r2SCAN+rVV10 run on amorphous BN:H (55 at.% B, 23 at.% N and 22 at.% H, 2.413 g/cm3) (remark: a learned potential made the glass) finished: harmonic heat capacity at 500 K = 1.63 J/g·K, harmonic heat capacity at 600 K = 1.83 J/g·K
r2SCAN meta-GGA run on amorphous Co70Fe10Zr5B15 (at.%) (remark: a learned potential made the glass) finished: harmonic heat capacity at 100 K = 0.227 J/g·K, harmonic heat capacity at 150 K = 0.314 J/g·K, harmonic heat capacity at 200 K = 0.364 J/g·K, harmonic heat capacity at 250 K = 0.395 J/g·K, harmonic heat capacity at 300 K = 0.414 J/g·K, harmonic heat capacity at 400 K = 0.437 J/g·K
r2SCAN+rVV10 run on amorphous Si58Al30Zr12 oxide (remark: a learned potential made the glass) finished: harmonic heat capacity at 100 K = 0.243 J/g·K, harmonic heat capacity at 150 K = 0.385 J/g·K, harmonic heat capacity at 200 K = 0.503 J/g·K, harmonic heat capacity at 250 K = 0.602 J/g·K, harmonic heat capacity at 300 K = 0.683 J/g·K, harmonic heat capacity at 400 K = 0.803 J/g·K
r2SCAN+rVV10 run on amorphous InS (atomic ratio In:S = 15:85) (remark: a learned potential made the glass) finished: harmonic heat capacity at 100 K = 0.305 J/g·K, harmonic heat capacity at 150 K = 0.391 J/g·K, harmonic heat capacity at 200 K = 0.445 J/g·K, harmonic heat capacity at 250 K = 0.478 J/g·K, harmonic heat capacity at 300 K = 0.500 J/g·K, harmonic heat capacity at 400 K = 0.524 J/g·K
r2SCAN+rVV10 run on amorphous Si–Ba–Al–O (25.4 at.% Si, 9.2 at.% Ba, 2.2 at.% Al and 63.2 at.% O) (remark: a learned potential made the glass) finished: harmonic heat capacity at 500 K = 0.667 J/g·K, harmonic heat capacity at 600 K = 0.704 J/g·K
r2SCAN meta-GGA run on amorphous Zr66.7Ni33.3 (remark: a learned potential made the glass) finished: harmonic heat capacity at 100 K = 0.221 J/g·K, harmonic heat capacity at 150 K = 0.264 J/g·K, harmonic heat capacity at 200 K = 0.282 J/g·K, harmonic heat capacity at 250 K = 0.292 J/g·K, harmonic heat capacity at 300 K = 0.297 J/g·K, harmonic heat capacity at 400 K = 0.303 J/g·K
r2SCAN+rVV10 run on amorphous Al50Ge50 oxide (remark: a learned potential made the glass) finished: harmonic heat capacity at 100 K = 0.215 J/g·K, harmonic heat capacity at 150 K = 0.340 J/g·K, harmonic heat capacity at 200 K = 0.444 J/g·K, harmonic heat capacity at 250 K = 0.529 J/g·K, harmonic heat capacity at 300 K = 0.595 J/g·K, harmonic heat capacity at 400 K = 0.688 J/g·K
r2SCAN meta-GGA run on CoCrB glass (atomic ratio Co:Cr:B = 75:5:20) (remark: a learned potential made the glass) finished: harmonic heat capacity at 500 K = 0.481 J/g·K, harmonic heat capacity at 600 K = 0.489 J/g·K
r2SCAN+rVV10 run on amorphous La–Zr–O (21 at.% La, 15.8 at.% Zr and 63.2 at.% O) (remark: a learned potential made the glass) finished: harmonic heat capacity at 100 K = 0.176 J/g·K, harmonic heat capacity at 150 K = 0.256 J/g·K, harmonic heat capacity at 200 K = 0.312 J/g·K, harmonic heat capacity at 250 K = 0.351 J/g·K, harmonic heat capacity at 300 K = 0.378 J/g·K, harmonic heat capacity at 400 K = 0.410 J/g·K
r2SCAN+rVV10 run on amorphous Al–Ti–Ba–O (26.9 at.% Al, 7.5 at.% Ti, 5.1 at.% Ba and 60.5 at.% O) (remark: a learned potential made the glass) finished: harmonic heat capacity at 100 K = 0.218 J/g·K, harmonic heat capacity at 150 K = 0.348 J/g·K, harmonic heat capacity at 200 K = 0.458 J/g·K, harmonic heat capacity at 250 K = 0.548 J/g·K, harmonic heat capacity at 300 K = 0.618 J/g·K, harmonic heat capacity at 400 K = 0.713 J/g·K
r2SCAN+rVV10 run on amorphous Si–B–Al–O (13.8 at.% Si, 12.3 at.% B, 11.2 at.% Al and 62.8 at.% O) (remark: a learned potential made the glass) finished: harmonic heat capacity at 500 K = 1.05 J/g·K, harmonic heat capacity at 600 K = 1.12 J/g·K
r2SCAN+rVV10 run on amorphous GeSbTeSe (atomic ratio Ge:Sb:Te:Se = 22:9:45:24) (remark: a learned potential made the glass) finished: harmonic heat capacity at 500 K = 0.238 J/g·K, harmonic heat capacity at 600 K = 0.239 J/g·K
r2SCAN+rVV10 run on amorphous GeSiTe (atomic ratio Ge:Si:Te = 8:12:80) (remark: a learned potential made the glass) finished: harmonic heat capacity at 500 K = 0.220 J/g·K, harmonic heat capacity at 600 K = 0.222 J/g·K
r2SCAN+rVV10 run on amorphous Si41B34Li25 oxide (remark: a learned potential made the glass) finished: harmonic heat capacity at 100 K = 0.315 J/g·K, harmonic heat capacity at 150 K = 0.493 J/g·K, harmonic heat capacity at 200 K = 0.646 J/g·K, harmonic heat capacity at 250 K = 0.776 J/g·K, harmonic heat capacity at 300 K = 0.886 J/g·K, harmonic heat capacity at 400 K = 1.05 J/g·K
r2SCAN+rVV10 run on amorphous Sn71Zn22Ga7 oxide (remark: a learned potential made the glass) finished: harmonic heat capacity at 500 K = 0.465 J/g·K, harmonic heat capacity at 600 K = 0.480 J/g·K
r2SCAN+rVV10 run on amorphous In–Zn–O (37.4 at.% In, 3.3 at.% Zn and 59.3 at.% O) (remark: a learned potential made the glass) finished: harmonic heat capacity at 100 K = 0.169 J/g·K, harmonic heat capacity at 150 K = 0.243 J/g·K, harmonic heat capacity at 200 K = 0.299 J/g·K, harmonic heat capacity at 250 K = 0.338 J/g·K, harmonic heat capacity at 300 K = 0.366 J/g·K, harmonic heat capacity at 400 K = 0.400 J/g·K
r2SCAN+rVV10 run on amorphous La61Si20Hf14Ta5 oxide (remark: a learned potential made the glass) finished: harmonic heat capacity at 100 K = 0.165 J/g·K, harmonic heat capacity at 150 K = 0.234 J/g·K, harmonic heat capacity at 200 K = 0.283 J/g·K, harmonic heat capacity at 250 K = 0.319 J/g·K, harmonic heat capacity at 300 K = 0.345 J/g·K, harmonic heat capacity at 400 K = 0.380 J/g·K
r2SCAN+rVV10 run on amorphous SbS (atomic ratio Sb:S = 32:68) (remark: a learned potential made the glass) finished: harmonic heat capacity at 100 K = 0.247 J/g·K, harmonic heat capacity at 150 K = 0.309 J/g·K, harmonic heat capacity at 200 K = 0.344 J/g·K, harmonic heat capacity at 250 K = 0.364 J/g·K, harmonic heat capacity at 300 K = 0.377 J/g·K, harmonic heat capacity at 400 K = 0.391 J/g·K
r2SCAN+rVV10 run on amorphous SiC:H (19 at.% Si, 42 at.% C and 39 at.% H, 1.984 g/cm3) (remark: a learned potential made the glass) finished: harmonic heat capacity at 500 K = 1.39 J/g·K, harmonic heat capacity at 600 K = 1.54 J/g·K
r2SCAN+rVV10 run on amorphous GeTeS (atomic ratio Ge:Te:S = 10:83:7) (remark: a learned potential made the glass) finished: harmonic heat capacity at 100 K = 0.175 J/g·K, harmonic heat capacity at 150 K = 0.194 J/g·K, harmonic heat capacity at 200 K = 0.202 J/g·K, harmonic heat capacity at 250 K = 0.207 J/g·K, harmonic heat capacity at 300 K = 0.209 J/g·K, harmonic heat capacity at 400 K = 0.212 J/g·K
r2SCAN meta-GGA run on amorphous Ta60Si40 (remark: a learned potential made the glass) finished: harmonic heat capacity at 100 K = 0.115 J/g·K, harmonic heat capacity at 150 K = 0.149 J/g·K, harmonic heat capacity at 200 K = 0.169 J/g·K, harmonic heat capacity at 250 K = 0.180 J/g·K, harmonic heat capacity at 300 K = 0.188 J/g·K, harmonic heat capacity at 400 K = 0.196 J/g·K
r2SCAN+rVV10 run on amorphous GeSbSe (atomic ratio Ge:Sb:Se = 49:18:33) (remark: a learned potential made the glass) finished: harmonic heat capacity at 500 K = 0.293 J/g·K, harmonic heat capacity at 600 K = 0.295 J/g·K
r2SCAN+rVV10 run on amorphous Hf50Al39Si11 oxynitride with 13% N (remark: a learned potential made the glass) finished: harmonic heat capacity at 100 K = 0.133 J/g·K, harmonic heat capacity at 150 K = 0.208 J/g·K, harmonic heat capacity at 200 K = 0.272 J/g·K, harmonic heat capacity at 250 K = 0.322 J/g·K, harmonic heat capacity at 300 K = 0.361 J/g·K, harmonic heat capacity at 400 K = 0.413 J/g·K
r2SCAN+rVV10 run on amorphous Al–Ta–Ti–O (13.1 at.% Al, 12.1 at.% Ta, 8.4 at.% Ti and 66.5 at.% O) (remark: a learned potential made the glass) finished: harmonic heat capacity at 100 K = 0.162 J/g·K, harmonic heat capacity at 150 K = 0.255 J/g·K, harmonic heat capacity at 200 K = 0.331 J/g·K, harmonic heat capacity at 250 K = 0.391 J/g·K, harmonic heat capacity at 300 K = 0.437 J/g·K, harmonic heat capacity at 400 K = 0.499 J/g·K
r2SCAN+rVV10 run on amorphous GaGeTeSe (atomic ratio Ga:Ge:Te:Se = 18:35:26:21) (remark: a learned potential made the glass) finished: harmonic heat capacity at 100 K = 0.205 J/g·K, harmonic heat capacity at 150 K = 0.241 J/g·K, harmonic heat capacity at 200 K = 0.258 J/g·K, harmonic heat capacity at 250 K = 0.267 J/g·K, harmonic heat capacity at 300 K = 0.272 J/g·K, harmonic heat capacity at 400 K = 0.277 J/g·K
r2SCAN+rVV10 run on amorphous Al64Na26Si10 oxide (remark: a learned potential made the glass) finished: harmonic heat capacity at 500 K = 1.03 J/g·K, harmonic heat capacity at 600 K = 1.08 J/g·K
r2SCAN+rVV10 run on amorphous Si–B–Ti–O (20.7 at.% Si, 10.9 at.% B, 3.5 at.% Ti and 64.9 at.% O) (remark: a learned potential made the glass; the cells have voids) finished: harmonic heat capacity at 500 K = 1.00 J/g·K, harmonic heat capacity at 600 K = 1.07 J/g·K
r2SCAN meta-GGA run on amorphous Co37Fe30B28C5 (remark: a learned potential made the glass) finished: harmonic heat capacity at 500 K = 0.547 J/g·K, harmonic heat capacity at 600 K = 0.560 J/g·K
r2SCAN+rVV10 run on amorphous Si61Ga39 oxide (remark: a learned potential made the glass; the cells have voids) finished: harmonic heat capacity at 100 K = 0.244 J/g·K, harmonic heat capacity at 150 K = 0.366 J/g·K, harmonic heat capacity at 200 K = 0.466 J/g·K, harmonic heat capacity at 250 K = 0.548 J/g·K, harmonic heat capacity at 300 K = 0.615 J/g·K, harmonic heat capacity at 400 K = 0.714 J/g·K
r2SCAN+rVV10 run on amorphous Ge39Sn8Te53 (remark: a learned potential made the glass) finished: harmonic heat capacity at 500 K = 0.234 J/g·K, harmonic heat capacity at 600 K = 0.235 J/g·K
r2SCAN+rVV10 run on amorphous Ge23Te66Se11 (remark: a learned potential made the glass) finished: harmonic heat capacity at 100 K = 0.178 J/g·K, harmonic heat capacity at 150 K = 0.201 J/g·K, harmonic heat capacity at 200 K = 0.212 J/g·K, harmonic heat capacity at 250 K = 0.217 J/g·K, harmonic heat capacity at 300 K = 0.220 J/g·K, harmonic heat capacity at 400 K = 0.223 J/g·K
r2SCAN+rVV10 run on amorphous Sb38Ge27S35 (remark: a learned potential made the glass) finished: harmonic heat capacity at 100 K = 0.212 J/g·K, harmonic heat capacity at 150 K = 0.257 J/g·K, harmonic heat capacity at 200 K = 0.281 J/g·K, harmonic heat capacity at 250 K = 0.295 J/g·K, harmonic heat capacity at 300 K = 0.303 J/g·K, harmonic heat capacity at 400 K = 0.311 J/g·K